First-principles data

r2SCAN predicts that substitutional lanthanum on the barium site in Ba-Zn compound BaZn2 in Imma, #74 (1 in 8) has an energy of substitution of -0.37 eV. r2SCAN gives the Pt-Au-Ag-Zn compound PtAuAgZn in P4mm, #99 a ΔEf of -0.27 eV per atom. PBEsol gives the (010) surface of MnB4 in Pnnm (13.3 Å film) a mean density of states in a window of roughly ±0.2 eV centred on EF of 0.309 states/eV per atom, an electron spin polarization in an energy window around EF of 17.01 % and a largest on-site spin moment of 0.542 μ_B. r2SCAN+D3(BJ) predicts that substitutional bromine on the sulfur site (site 4 of 6) in ZrSnS3Se in Cm, #8 (8.33% Br) has a mean density of states in a window of roughly ±0.4 eV centred on EF of 0.127 states/eV per atom.